trigonal VSnSe$_{4}$ (space group P$\bar{3}$m1)
functional: DFT (PBE)
calculated band gap: 0.00 eV

CdSnO2 (space group P4mm)
functional: TPSS
calculated band gap: 0.68 eV

trigonal ScGaN$_{2}$ (space group P$\bar{3}$m1)
functional: DFT (r2SCAN)
calculated direct band gap: 1.375 eV

hexagonal Zr$_{3}$Al$_{3}$C$_{5}$ (space group P6$_{3}$/mmc), uniaxially strained by -1.5% along [1$\bar{1}$00]
functional: DFT (PBE)
average strain perpendicular to the loading direction: 0.326 %

Sb$_{2}$S$_{3}$, 2D form
functional: DFT (PBEsol)
mean nearest-neighbour distance: 2.695 angstrom
vertical distance between the top and bottom atoms: 6.465 angstrom
cell parameter a: 3.863 angstrom
S-site bond distance averaged over the first neighbor shell: 2.758 angstrom

tetragonal Na$_{2}$FeCdAs$_{2}$ (space group P$\bar{4}$m2), (110)-layered antiferromagnetic order
functional: DFT (PBE)
largest single-site spin moment (m$_{max}$): 2.910 μB

monoclinic TaNb$_{5}$P$_{6}$ (space group Cm)
functional: DFT (r2SCAN)
heat of formation: -1.09 eV/atom

CoPd3Si4 (space group Pm)
functional: PET-OMat-S (machine-learned potential)
lowest zone-center optical phonon frequency (negative if imaginary): 98.20 cm^-1

monoclinic Mg$_{2}$CdZnSe$_{4}$ (space group Pm)
functional: PET-MAD-S 1.6 (machine-learned potential)
heat of formation: -1.13 eV/atom

LiCuBr2 (space group Pmn21)
functional: DFT (PBE)
remark: doubtful: it includes the strain energy of another functional's geometry
heat of formation: -0.97 eV/atom

Ga3AlO6 (space group Cm), -1% biaxial strain in the (001) plane
functional: DFT (PBEsol)
hole effective mass m$_{h}$* harmonically averaged over directions: 2.886 m₀
E(ε) − E(0): 2.309 meV atom⁻¹
average in-plane normal stress (+ tensile, − compressive): -3.253 GPa

PdSeS (space group Pca21), +2% biaxial strain in the (001) plane
functional: LAK
calculated band gap: 0.00 eV
measured: unstrained PdSeS (PdS2 type): band gap 0.65 eV